Q: What does HISS give for a vacancy of O next to a vacancy of O in α-Al2O3 (R-3c) (net spin 1 μB at charge -1 and 0 μB at charge -2)?
A: The configuration coordinate displacement ΔQ for the -1/-2 transition is 1.94 amu^½ Å and the largest single-atom relaxation between charge states -1 and -2 is 0.22 Å.